Simulation summary

- m-hafnium dioxide, pair made of a Sc-for-Hf substitution and a Mg-for-Hf substitution (Sc(Hf)–Mg(Hf)), charge 0, spin 1/2, about C1 symmetry, nucleus: Mg with 7 O at 2.00 to 2.44 Å, part of the defect, 2.44 Å from the atom with the most spin: HSE06 (remark: the isotropic part lacks core polarization) smallest-magnitude principal value of the ²⁵Mg hyperfine tensor 0.47 MHz, ²⁵Mg HFC principal component A_ii (middle in magnitude) 1.13 MHz, ²⁵Mg HFC principal component A_ii (largest in magnitude) 1.30 MHz
- α-quartz silicon dioxide, pair made of the Li interstitial and a Mg-for-Si substitution (Li(i)–Mg(Si)), charge +1, spin 1, about C2 symmetry, nucleus: Mg with 4 O at 1.87 to 1.96 Å and 1 Li at 2.58 Å, part of the defect, 1.96 Å from the atom with the most spin: HSE06 (remark: the ground state is unsure; the isotropic part lacks core polarization) smallest-magnitude principal value of the ²⁵Mg hyperfine tensor 3.14 MHz, ²⁵Mg HFC principal component A_ii (middle in magnitude) 3.44 MHz, ²⁵Mg HFC principal component A_ii (largest in magnitude) 3.65 MHz
- C (Fd-3m), Mg on C's site next to a vacancy of C, charge -2, spin 1, about D3d symmetry, nucleus: Mg with 6 C at 2.06 to 2.07 Å, part of the defect, 2.06 Å from the atom with the most spin: HSE06 (remark: the isotropic part lacks core polarization) smallest-magnitude principal value of the ²⁵Mg hyperfine tensor 10.4 MHz, ²⁵Mg HFC principal component A_ii (middle in magnitude) 11.1 MHz, ²⁵Mg HFC principal component A_ii (largest in magnitude) 11.1 MHz
- wurtzite gallium(III) nitride, pair made of a Mg-for-Ga substitution and a F-for-N substitution (Mg(Ga)–F(N)), charge 0, spin 1/2, about C1 symmetry, nucleus: Mg with 1 F at 1.99 Å and 3 N at 2.01 to 2.02 Å, part of the defect, 3.32 Å from the atom with the most spin: HSE06 (remark: this charge is never the stable one; the isotropic part lacks core polarization) smallest-magnitude principal value of the ²⁵Mg hyperfine tensor -1.28 MHz, ²⁵Mg HFC principal component A_ii (middle in magnitude) -1.32 MHz, ²⁵Mg HFC principal component A_ii (largest in magnitude) -2.97 MHz
- wurtzite aluminium nitride (P63mc), pair made of a Mg-for-Al substitution and a Ca-for-Al substitution (Mg(Al)–Ca(Al)), charge -1, spin 1/2, about Cs symmetry, nucleus: Mg with 4 N at 2.00 to 2.08 Å, part of the defect, 2.08 Å from the atom with the most spin: HSE06 (remark: the isotropic part lacks core polarization) smallest-magnitude principal value of the ²⁵Mg hyperfine tensor 2.45 MHz, ²⁵Mg HFC principal component A_ii (middle in magnitude) 3.52 MHz, ²⁵Mg HFC principal component A_ii (largest in magnitude) 3.61 MHz
- h-boron nitride (P63/mmc), pair made of an O-for-N substitution and a Mg-for-B substitution (O(N)–Mg(B)), at the measured lattice, charge +1, spin 1/2, about Cs symmetry, nucleus: Mg with 1 O at 1.95 Å and 3 N at 1.95 to 2.12 Å, part of the defect, 1.95 Å from the atom with the most spin: HSE06 (remark: the isotropic part lacks core polarization) smallest-magnitude principal value of the ²⁵Mg hyperfine tensor 9.13 MHz, ²⁵Mg HFC principal component A_ii (middle in magnitude) 10.9 MHz, ²⁵Mg HFC principal component A_ii (largest in magnitude) 11.3 MHz